Computed values

[r2SCAN+rVV10] TiGeSe4 (Cmc21) (remark: without LO-TO splitting): highest-frequency Γ mode without LO–TO splitting = 333 cm⁻¹
[HSE06 with spin–orbit coupling] CaSc2S4 (Pnma), mobile electrons: thermoelectric power at 900 K and a carrier density of 1e+18 cm⁻³ = -606 μV K⁻¹, thermoelectric power at 900 K and a carrier density of 1e+19 cm⁻³ = -408 μV K⁻¹, thermoelectric power at 900 K and a carrier density of 1e+20 cm⁻³ = -221 μV K⁻¹, thermoelectric power at 900 K and a carrier density of 1e+21 cm⁻³ = -97 μV K⁻¹
[r2SCAN+rVV10 and r2SCAN] In7AlAs8 (F-43m) (remark: signs depend on the cell's orientation): piezo coefficient d14 = 1.6 pC/N
[r2SCAN+rVV10 and r2SCAN] LaYS3 (Pnma): hole–LO-phonon Fröhlich coupling αh = 1.87, Eb (hole polaron) = 67 meV, m* (hole polaron) = 0.96 m0, ⟨ħω_LO⟩ = 35 meV
[r2SCAN with spin–orbit coupling] LiP (P21/c) (remark: The undoped crystal's own electrons and holes change the coefficient by 10 μV/K or more up to 10¹⁸ per cm³ at 900 K, and the second set's often at heavier doping and lower temperature too. Those values hang on the gap, and on giving electrons and holes the same relaxation time. r2SCAN usually makes a gap too narrow. HSE06 gives these bands a gap of 1.49 eV): undoped electrical conductivity over relaxation time along the best-conducting direction at 600 K = 0.00022 ×10¹⁸ per Ω m s, undoped electrical conductivity over relaxation time along the best-conducting direction at 900 K = 0.014 ×10¹⁸ per Ω m s, undoped σ/τ along the second-best conducting axis at 600 K = 0.00019 ×10¹⁸ per Ω m s, undoped σ/τ along the second-best conducting axis at 900 K = 0.013 ×10¹⁸ per Ω m s, σ3/τ (undoped, 600 K) = 8.8e-05 ×10¹⁸ per Ω m s, σ3/τ (undoped, 900 K) = 0.0054 ×10¹⁸ per Ω m s
[r2SCAN with spin–orbit coupling] LiAlSi (F-43m), electrons (remark: The undoped crystal's own electrons and holes change the coefficient by 10 μV/K or more up to 10¹⁹ per cm³ at 600 K and up to 10²⁰ at 900 K, and the second set's often at heavier doping and lower temperature too. Those values, of which some even have their sign reversed, hang on the gap, and on giving electrons and holes the same relaxation time. r2SCAN usually makes a gap too narrow. HSE06 gives these bands a gap of 0.47 eV): thermoelectric power at 600 K and a carrier density of 1e+18 cm⁻³ = -27 μV K⁻¹, thermoelectric power at 600 K and a carrier density of 1e+19 cm⁻³ = -267 μV K⁻¹, thermoelectric power at 600 K and a carrier density of 1e+20 cm⁻³ = -151 μV K⁻¹, thermoelectric power at 600 K and a carrier density of 1e+21 cm⁻³ = -54 μV K⁻¹
[r2SCAN+rVV10] Th3P4-type Th3Sb4, calculated at 300 K: wavenumber below which vibrational modes carry 50% of the heat current = 45 cm⁻¹, wavenumber below which vibrational modes carry 90% of the heat current = 89 cm⁻¹
[r2SCAN+U] Zn2MnTa2O8 (C2/c), at 300 K: third-order force as a percentage of the second-order force for classical thermal displacements = 15, percentage contribution of four-phonon processes to the scattering of heat-carrying phonons = 7, percentage contribution of tunneling to thermal conductivity = 12
[r²SCAN] KSb(PO4)2 (R-3): highest infrared-active longitudinal optical mode frequency = 1289 cm⁻¹
[r2SCAN+rVV10] Na4La3CeS8 (R-3m): average on-site harmonic force constant for sodium = 29 N/m, average on-site harmonic force constant for lanthanum = 137 N/m, average on-site harmonic force constant for cerium = 135 N/m, average on-site harmonic force constant for sulfur = 83 N/m
[PBEsol with spin–orbit coupling] rock-salt YBi (Fm-3m): temperature coefficient of resistivity at 300 K = 0.35 % per K, electrical resistivity at 77 K = 4.5 μΩ-cm, electronic mean free path λ at T = 300 K weighted by contribution to the current = 20 nm, Drude momentum relaxation time at 300 K = 28 fs, electronic thermal conductivity from the Wiedemann–Franz law at 300 K = 30 W/m·K, Drude plasma energy = 2.7 eV
[r²SCAN] BaCu2SnS4 (P3121): E_f = -0.97 eV/atom
[r2SCAN+rVV10] InGeSe (R-3m): pressure coefficient of the highest-frequency mode = 5.7 cm-1/GPa, Gruneisen parameter of the highest phonon mode = 0.66, minimum mode Grüneisen parameter for frequencies at or above 50 cm-1 = 0.49, bulk modulus of elasticity = 32 GPa
[r²SCAN] Lu5Y3O12 (I212121): powder d_eff = 0.12 pm/V, d_max for E(2ω) ∥ E(ω) = 0.17 pm/V, Miller δ = 0.006 pm/V
[r²SCAN] MgTiTeO6 (P-31c): static k value = 16.2
[HSE06 with spin–orbit coupling] tetragonal CsPb2Cl5 (I4/mcm), mobile electrons: thermoelectric power at 300 K and a carrier density of 1e+18 cm⁻³ = -547 μV K⁻¹, thermoelectric power at 300 K and a carrier density of 1e+19 cm⁻³ = -349 μV K⁻¹, thermoelectric power at 300 K and a carrier density of 1e+20 cm⁻³ = -161 μV K⁻¹, thermoelectric power at 300 K and a carrier density of 1e+21 cm⁻³ = -68 μV K⁻¹
[r2SCAN+rVV10 and r2SCAN] Al2SiTe (I-42d) (remark: signs depend on the cell's orientation): piezo coefficient d14 = 3.9 pC/N, piezo coefficient d36 = 4.1 pC/N
[r²SCAN] Ca3Ta2O8 (Cmce), calculated at 300 K: median MFP of heat-carrying phonons = 52 nm, median group velocity of heat-carrying phonons = 2.7 km/s, thermal-conductivity-weighted median phonon lifetime = 19 ps
[r²SCAN] Li16Nb2ON8 (R-3): root-mean-square displacement of nitrogen along the c axis at 298 K = 0.077 Å, 298 K rms displacement ⟨u_⊥c²⟩^(1/2) of nitrogen atoms = 0.078 Å
[HSE06 with spin–orbit coupling] 1T-ZrS2: intrinsic σ/τ at 900 K = 0.00065 ×10¹⁸ per Ω m s
[HSE06 with spin–orbit coupling] Li5ReN4 (Pmmn), mobile electrons: thermoelectric power at 300 K and a carrier density of 1e+18 cm⁻³ = -590 μV K⁻¹, thermoelectric power at 300 K and a carrier density of 1e+19 cm⁻³ = -392 μV K⁻¹, thermoelectric power at 300 K and a carrier density of 1e+20 cm⁻³ = -201 μV K⁻¹, thermoelectric power at 300 K and a carrier density of 1e+21 cm⁻³ = -65 μV K⁻¹
[r²SCAN] BiScIn2O6 (R3) (remark: signs depend on the cell's orientation): piezoelectric stress constant (e11) = -0.22 C/m2, piezoelectric stress constant (e14) = -0.30 C/m2, piezoelectric stress constant (e15) = 0.24 C/m2, piezoelectric stress constant (e22) = -0.16 C/m2, piezoelectric stress constant (e31) = -1.01 C/m2, piezoelectric stress constant (e33) = 0.27 C/m2
[HSE06 with spin–orbit coupling] Ru2SeS3 (P21), electrons: maximum S²σ/τ at 300 K = 2.5 ×10¹⁰ W/(m K² s), maximum S²σ/τ at 600 K = 6.8 ×10¹⁰ W/(m K² s), maximum S²σ/τ at 900 K = 12 ×10¹⁰ W/(m K² s)
[r2SCAN+U] KFeF3 (Cmmm): total magnetic moment per atom = 0.00 μ_B/atom